{"formula": "HfTi3Si3Ge", "sg": "Pm", "case": "Ta-on-Ti substitution (TaTi) (site 3 of 3), 1 in every 12 substituted", "xc": "r²SCAN", "density of states within about 0.4 eV of the Fermi energy [states/eV per atom]": 0.353}
{"formula": "tetragonal perovskite CsAgF3", "xc": "SCAN", "density of states within about 0.4 eV of the Fermi energy [states/eV per atom]": 0.240}
{"formula": "Fe3Co", "sg": "R-3m", "case": "Zn-on-Co substitution (ZnCo), with 20% zinc", "xc": "PBE", "density of states within about 0.4 eV of the Fermi energy [states/eV per atom]": 0.841, "spin polarisation near the Fermi level [%]": 0.95, "net spin magnetisation per cell [μB]": 40.08, "maximum spin magnetic moment on a single atom [μB]": 2.310}
{"formula": "copper dialuminide (CuAl2)", "sg": "I4/mmm", "case": "Ag-on-Cu substitution (AgCu), 1 in every 9 substituted", "xc": "PBE+D3(BJ)", "density of states within about 0.4 eV of the Fermi energy [states/eV per atom]": 0.352}
{"formula": "Sr3CrN3", "sg": "P63/m", "xc": "PBEsol", "density of states within about 0.4 eV of the Fermi energy [states/eV per atom]": 0.348}
{"formula": "RuO2", "sg": "P42/mnm", "case": "N substituting for O, 1 in 16", "xc": "LAK", "density of states within about 0.4 eV of the Fermi energy [states/eV per atom]": 0.554}
{"formula": "GeSiCSn", "sg": "P63mc", "case": "neutral C vacancy defect (VC), supercell size: 32 atoms", "xc": "r²SCAN", "density of states within about 0.4 eV of the Fermi energy [states/eV per atom]": 0.126}
{"formula": "Ti3SeS2", "sg": "Cm", "case": "Zr-on-Ti substitution (ZrTi) (next to 3 S and 3 Se), 1 in every 18 substituted", "xc": "PBEsol", "density of states within about 0.4 eV of the Fermi energy [states/eV per atom]": 0.328}
{"formula": "Pb2TiNbO6", "sg": "P4/mmm", "case": "F substituting for O (next to 1 Nb and 1 Ti), 1 in 18", "xc": "PBE", "density of states within about 0.4 eV of the Fermi energy [states/eV per atom]": 0.316}
{"formula": "IrPdSi2", "sg": "Pmn21", "case": "Zn-on-Pd substitution (ZnPd), with 25% zinc", "xc": "PBEsol", "density of states within about 0.4 eV of the Fermi energy [states/eV per atom]": 0.280}
{"formula": "ThIrCd", "sg": "P-62m", "xc": "r²SCAN", "density of states within about 0.4 eV of the Fermi energy [states/eV per atom]": 0.679}
{"formula": "Si7C", "sg": "P-43m", "xc": "r²SCAN", "density of states within about 0.4 eV of the Fermi energy [states/eV per atom]": 0.056}
{"formula": "cubic palladium diselenide", "case": "As-on-Se substitution (AsSe), 1 in every 16 substituted", "xc": "rSCAN", "density of states within about 0.4 eV of the Fermi energy [states/eV per atom]": 0.527}
{"formula": "HfZr2MoB8", "sg": "Pmmm", "case": "neutral Mo antisite on the Zr site (MoZr) (site 1 of 2), supercell size: 24 atoms", "xc": "TPSS", "density of states within about 0.4 eV of the Fermi energy [states/eV per atom]": 0.314}
{"formula": "AgInSSe", "sg": "R3m", "xc": "PBEsol", "remark": "doubtful", "density of states within about 0.4 eV of the Fermi energy [states/eV per atom]": 0.226}
{"formula": "Ni4GeSi3", "sg": "Pm", "xc": "optB88-vdW", "density of states within about 0.4 eV of the Fermi energy [states/eV per atom]": 0.302}